{"compound": "ordered Mg0.4Cd0.6Se0.4Te0.6", "space_group": "Cm", "system": "neutral Li interstitial, 30-atom cell, from the pure elements", "method": "hybrid DFT (HSE06)", "remark": "doubtful: it includes the strain energy of another functional's geometry", "formation energy E_f [eV]": 0.68}
{"compound": "Mn2Fe9Co5", "space_group": "P4/mmm", "system": "neutral Co monovacancy (site 3 of 3), 32-atom cell, from the pure elements", "method": "DFT-PBEsol", "formation energy E_f [eV]": 2.07}